Simulation summary

MS-B86bl predicts that InMn$_{4}$Ti (F$\bar{4}$3m) (remark: doubtful) has a magnetic moment of 2.13 μ_B/atom.